First-principles data

α-cristobalite SiO2(101) with 4.9 single silanols per nm², etch step (*O)3Si(CH3) + H2O(g) → (*O)2Si(CH3)(OH) + *OH (H2O breaking the Si-O back bond), 1.63 nm² cell
functional: transition-state theory on HSE06-D3(BJ)//r²SCAN+rVV10 with a ωB97M-V cluster correction
remark: r2SCAN+rVV10 missed its lab check on barriers
log10(k/s⁻¹) for barrier crossing from the adsorbed state at 25 °C: -24.2
log10(k/s⁻¹) for barrier crossing from the adsorbed state at 250 °C: -8.5
log10(k/s⁻¹) for barrier crossing from the adsorbed state at 600 °C: -0.2

(100)-oriented silicon (2×1 surface, 1 NH<sub>2</sub> + 1 H on each dimer, all NH<sub>2</sub> on one side of the dimer row), etch step (*Si)2(*SiH)Si(NH2) + HF(g) + H2O(g) → (*Si)(*SiH)SiF(NH2) + *SiH + H2O(g) (HF breaking the Si-Si back bond, with H2O as the proton's relay), computational cell spanning 1.18 nm² in the surface plane
functional: transition-state theory on rev-vdW-DF2//r²SCAN+rVV10
remark: r2SCAN+rVV10 missed its lab check on barriers
log10(k/s⁻¹) for barrier crossing from the adsorbed state at 25 °C: -17.3
log10(k/s⁻¹) for barrier crossing from the adsorbed state at 250 °C: -4.3
log10(k/s⁻¹) for barrier crossing from the adsorbed state at 600 °C: 2.7

Ge(111) with each top-layer Ge atom bearing one H, reaction Ge-H* + Si2Cl6 → Ge-Si(SiCl3)Cl2* + HCl (ligand exchange on a hydrogen-ended surface; SiCl3 = trichlorosilyl), cell cross-section 1.25 nm² parallel to the surface
functional: transition-state theory on r²SCAN+rVV10
remark: not checked against measurements
log10(k/s⁻¹) from the adsorbed state at 300 °C: -4.8
log10(k/s⁻¹) from the adsorbed state at 400 °C: -2.2

β-Si3N4(0001) with 6.0 NH2 and 6.0 NH per nm², reaction N-H* + Sb(OEt)3 → N-Sb(OEt)2* + EtOH (first ligand exchange), 1.50 nm² cell
functional: transition-state theory on r²SCAN+rVV10
remark: this method missed its lab check on barriers
log10(k/s⁻¹) from the adsorbed state at 100 °C: 2.7
log10(k/s⁻¹) from the adsorbed state at 200 °C: 4.8
log10(k/s⁻¹) from the adsorbed state at 300 °C: 6.1
log10(k/s⁻¹) from the adsorbed state at 400 °C: 7.1

pristine amorphous Al<sub>2</sub>O<sub>3</sub>, etch step *OH + *OH → *O + H2O(g) (H2O forming from OH and a neighbouring OH; once the site has reacted with 2 HF), at a site with one O that starts bonded to H at 0.97, Al at 1.86 and Al at 1.87 Å, whose 0.97 Å bond breaks, 1.11 nm² cell
functional: transition-state theory on RPBE//r²SCAN+rVV10
remark: not checked against measurements; one patch of a glass that a learned potential made; the initial surface may have a lower form; the products lie above the transition state
log10(k/s⁻¹) for barrier crossing at 25 °C: -9.4
log10(k/s⁻¹) for barrier crossing at 250 °C: 0.3
log10(k/s⁻¹) for barrier crossing at 600 °C: 5.5

otherwise H-terminated InN(0001), reaction CH3* + H* → CH4(g) (recombinative desorption) at two neighbouring top atoms (In-CH3 and In-H), fractional H surface coverage 0.75, slab supercell with 1.30 nm² surface area per side
functional: transition-state theory on rev-vdW-DF2//r²SCAN+rVV10
remark: r2SCAN+rVV10 missed its lab check on barriers
log10 of the rate constant in s⁻¹ at 400 °C: 0.5
log10 of the rate constant in s⁻¹ at 550 °C: 2.7
log10 of the rate constant in s⁻¹ at 700 °C: 4.2